Computed values

We ran HSE06 on CoNa₆F₈ (space group No. 225) (remark: the magnetic order is undecided) and found that its net magnetic moment μ is 0.00 μB/atom.
When ZnGeTeO₆ (space group No. 102) is calculated with HSE06, the net magnetic moment μ is 0.00 μB/atom.